DFT results

Within OFR2, orthorhombic Cu$_3$AgO$_4$ in Pmmm, No. 47 is found to have an atomic volume of 12 A^3/atom.

monoclinic TaTiSi$_3$C$_5$ in Cm, No. 8 was studied in DFT-PBEsol, where its atomic volume equals 12 A^3/atom.

rhombohedral LaAg$_2$Zn in R$\bar{3}$m, No. 166 was studied in r2SCAN+D4, where its atomic volume equals 22 A^3/atom.

Within DFT-PBEsol, tetragonal Ce$_2$PtRh$_5$B$_2$ in I4/mmm, No. 139 is found to have an atomic volume of 15 A^3/atom.

monoclinic Cd$_2$ZnTe$_3$ in Cc, No. 9 was studied in DFT-PBEsol, where its atomic volume equals 32 A^3/atom.

Within DFT-PBEsol, Ti2V2SiC2 in C2/m is found to have an atomic volume of 13 A^3/atom.

Within DFT-r2SCAN, cubic Ti$_2$CrCo in Fm$\bar{3}$m, No. 225 (remark: doubtful) is found to have an atomic volume of 14 A^3/atom.

Within DFT-r2SCAN, Co3Ge4 in C2/m is found to have an atomic volume of 14 A^3/atom.

monoclinic ordered CdTe$_{0.75}$Se$_{0.25}$ in Cm, No. 8 was studied in Stillinger-Weber (force field), where its atomic volume equals 32 A^3/atom.

hexagonal YScPd in P$\bar{6}$2m, No. 189 was studied in DFT-r2SCAN, where its atomic volume equals 23 A^3/atom.

Within DFT-PBEsol, orthorhombic SrRu$_2$Ge$_2$ in Fddd, No. 70 is found to have an atomic volume of 20 A^3/atom.

Within DFT-PBEsol, tetragonal Nb$_2$MoSi in P4$_2$/mmc, No. 131 is found to have an atomic volume of 16 A^3/atom.